First-principles data

formula & symmetry & system & method & Seebeck coefficient at 600 K (doping 1e+18 per cm³) [μV/K] & Seebeck coefficient at 600 K (doping 1e+19 per cm³) [μV/K] & Seebeck coefficient at 600 K (doping 1e+20 per cm³) [μV/K] & Seebeck coefficient at 600 K (doping 1e+21 per cm³) [μV/K] \\
\hline
Ba3Sc4O9 & R-3 & holes & HSE06 + SOC & 728 & 530 & 339 & 179 \\